DFT results

Compound  System  Theory  Remark  Log10 of the uptake rate on Cu(111) over that on SiO2 (150 °C)
clean (111) surface of copper in comparison with amorphous SiO2 bearing 4.1 OH per square nanometer  initial uptake of tetrakis(tert-butoxo)hafnium after the inhibitor acetic acid (100 Pa; a layer with a one-molecule gap in each cell wherever it stays), precursor at 10 Pa  transition-state theory on optB88-vdW//r2SCAN+rVV10 (no better than guessing on published processes)  r2SCAN+rVV10 missed its lab check on sticking probabilities; first steps on ideal surfaces, not a film's selectivity; one patch of a glass that a learned potential made; the slab has a lower form; this approach missed its lab check on selectivity; uptake on Cu(111) is rough; uptake on SiO2 may be too high  -20.4